compound, theory, remark, log10 of the forward rate constant in s⁻¹ (200 °C), log10 of the forward rate constant in s⁻¹ (300 °C), log10 of the forward rate constant in s⁻¹ (400 °C)
decomposition of chemisorbed or physisorbed CH₃CH₂CH₂CH₃ to surface-bound CH₃CH₂CH₂CH₂ and H on Co/Si-terminated CoSi₂(110), harmonic transition-state theory on RPBE//rev-vdW-DF2, "the reactant is unbound in this method, so this means little", 0.6, 2.6, 4.0